Calculations on CaTiO3 in the perovskite structure with 4 Y and 4 Al substituting for Ca and Ti, respectively, per 8 f.u. (SQS, no configurational averaging, zero stress, space group: P1) with HSE06 on r2SCAN+rVV10 geometries (remark: not checked against measurements) yield a computed electronic band gap of 4.4 eV. With HSE06 on r2SCAN+rVV10 geometries, we obtain for a rutile TiO2 supercell (8 formula units) containing 2 oxygen vacancies and 4 La substituting for Ti (lowest arrangement found, stress-free, space group Cc) (remark: not checked against measurements; the rutile cell is probably only metastable; the rutile cell is partly reconstructed) a computed electronic band gap of 4.6 eV. With HSE06 on r2SCAN+rVV10 geometries, we obtain for polar orthorhombic (Pca21) Hf0.5Zr0.5O2 with Ca on 3.12% of the cation sites and compensating vacancies on 1.56% of the O sites ((111) film, +2% biaxial strain, one Zr16Hf15CaO63 SQS, lowest-barrier unconstrained switching path found, 32 f.u.) a computed electronic band gap (at the transition state) of 5.6 eV. With HSE, we obtain for tetragonal ZrO2:Y,Mo (P42/nmc, 12.5% Y and 6.25% Mo relative to all cations) (fully relaxed Zr26Y4Mo2O64 supercell, one special quasi-random structure) (remark: not checked against measurements; the tetragonal cell is distorted, and is tetragonal only on average) a computed electronic band gap (counting any defect levels) of 3.9 eV.